First-principles data

| crystal | symmetry | functional | result |
|---|---|---|---|
| Ca2Ni5O12 | P-1 | r2SCAN+U | density 4.39 g/cm³ |
| NaSnAs | P6_3mc | DFT (PBE) | volume 29 Å³/atom |
| cubic Laves phase GdIr2 | - | DFT (r2SCAN) | shear modulus 88 GPa; Young's modulus 232 GPa |
| C8N4S6 | P-1 | r2SCAN+D4 | formation energy 0.4 eV/atom |
| NaAgSnSe2 | P-3m1 | HSEsol | formation energy -0.5 eV/atom |
| Li2CaRu3P3 | P4/nmm | DFT (PBEsol) | theoretical band gap 0.0 eV |
| K2PtTe2 | Immm | DFT (PBE) | formation energy -0.8 eV/atom |
| Rb2CuF4 | Cmce | DFT (PBE) | density 4.01 g/cm³; energy above competing phases -23 meV/atom; cohesive energy 3.65 eV/atom |